Simulation summary

compound	space group	system	method	result
hexagonal InN	-	+3% strain along the [11̄00] axis, no transverse cell relaxation	DFT-PBEsol	strain energy E_s 8.467 meV per atom; uniaxial tensile stress (negative in compression) 6.234 GPa
AlBN₂	#7	+1.5% uniaxial strain parallel to [001]	rev-vdW-DF2	strain energy E_s 3.098 meV per atom; uniaxial tensile stress (negative in compression) 7.373 GPa
SrAl₂C₂ (strontium aluminum carbide)	#164	+1% (0001) biaxial strain	DFT-r2SCAN	strain energy E_s 2.559 meV per atom; avg. in-plane stress (+ = tension) 2.905 GPa
alpha-Ti	P63/mmc	-1% uniaxial strain along [11-20]	MEAM (force field)	strain energy E_s 0.694 meV per atom; uniaxial tensile stress (negative in compression) -1.278 GPa
BiCs₂PSr₂	#99	+1.5% (100) biaxial strain	mBEEF	strain energy E_s 2.024 meV per atom; avg. in-plane stress (+ = tension) 0.540 GPa
CaFH₂Rb	#123	-0.8% uniaxial strain parallel to [100]	DFT-PBEsol	strain energy E_s 0.196 meV per atom; uniaxial tensile stress (negative in compression) -0.448 GPa
alpha-SSn	-	-1.5% uniaxial strain parallel to [010]	DFT-r2SCAN	strain energy E_s 0.852 meV per atom; uniaxial tensile stress (negative in compression) -0.702 GPa
IK₂O₆Y	#225	+2% (001) biaxial strain	DFT-PBEsol	strain energy E_s 9.291 meV per atom; avg. in-plane stress (+ = tension) 5.323 GPa
HSbS2	C2/m	+2.4% biaxial strain in the (010) plane	r²SCAN+D3(BJ)	strain energy E_s 2.757 meV per atom; avg. in-plane stress (+ = tension) 0.800 GPa
Sc4TiO8	C2/m	+0.75% biaxial strain in the (010) plane	MACE-MPA-0 (machine-learned potential)	strain energy E_s 1.028 meV per atom; avg. in-plane stress (+ = tension) 1.720 GPa
Mg₂SSe	#115	-2.4% uniaxial strain parallel to [001]	vdW-DF2	strain energy E_s 1.294 meV per atom; uniaxial tensile stress (negative in compression) -0.706 GPa
Ga₂Se₂Te	#109	+0.5% uniaxial strain parallel to [001]	DFT-r2SCAN	strain energy E_s 0.093 meV per atom; uniaxial tensile stress (negative in compression) 0.202 GPa
AsBaISr	#160	+0.8% (112̄0) biaxial strain	DFT-r2SCAN	strain energy E_s 0.826 meV per atom; avg. in-plane stress (+ = tension) 0.418 GPa
AgBrCl₃Ga	#1	-1% uniaxial strain parallel to [100]	DFT-PBEsol	strain energy E_s 0.037 meV per atom; uniaxial tensile stress (negative in compression) -0.037 GPa
K₂SSe	#186	(0001) biaxial strain, ε_∥ = +4.5%, ε_⊥ = 0	DFT (LDA)	strain energy E_s 21.43 meV per atom; avg. in-plane stress (+ = tension) 2.415 GPa
NOSb	#9	-0.5% (001) biaxial strain	DFT-r2SCAN	strain energy E_s 0.098 meV per atom; avg. in-plane stress (+ = tension) -0.147 GPa
Na₃In₂GaO₆ (sodium indium gallium oxide)	#162	-2% uniaxial strain parallel to [0001]	DFT-r2SCAN	strain energy E_s 3.455 meV per atom; uniaxial tensile stress (negative in compression) -4.704 GPa
MgCu2SiSeTe3	Cm	+2.25% biaxial strain in the (001) plane, other dimensions held	PET-MAD-S 1.6 (machine-learned potential)	strain energy E_s 9.631 meV per atom; avg. in-plane stress (+ = tension) 2.487 GPa
Ag₂BeGeS₄	#82	+2.25% [110]/[001] shear strain	PET-MAD-S 1.6 (machine-learned potential)	strain energy E_s 0.802 meV per atom; τ_shear 0.579 GPa
As₂Ga₆InP₅	#160	-2.25% uniaxial strain parallel to [112̄0]	DFT-r2SCAN	strain energy E_s 4.618 meV per atom; uniaxial tensile stress (negative in compression) -3.069 GPa
Ca₂FP	#59	+1% (001) biaxial strain	DFT-PBEsol	strain energy E_s 1.408 meV per atom; avg. in-plane stress (+ = tension) 1.073 GPa
OsRuFe2P8	C2/m	-1% uniaxial strain along [001]	DFT-PBEsol	strain energy E_s 2.010 meV per atom; uniaxial tensile stress (negative in compression) -4.804 GPa
double perovskite La₂NaO₆Ta	-	-0.8% (010) biaxial strain	CHGNet 0.3.0 (machine-learned potential)	strain energy E_s 0.701 meV per atom; avg. in-plane stress (+ = tension) -1.006 GPa
B₃P₂Sb	#156	-1.5% (0001) biaxial strain	DFT-PBEsol	strain energy E_s 7.148 meV per atom; avg. in-plane stress (+ = tension) -5.738 GPa